Mg4 Pt4 Sc5 in I4/m, no. 87; DFT-r2SCAN; spectral width of the hyperbolic regime 0.00 eV; average interband contribution to Im(ε) in the 800–2500 nm range 39